Calculated properties

single Cu adatom on a pseudomorphic two-layer Co film on Cu(111) | r2SCAN+rVV10 (remark: this method missed its lab check on metal adatoms; the added element's arrangement is assumed) | adsorption energy from the free atom (negative if bound): -3.364 eV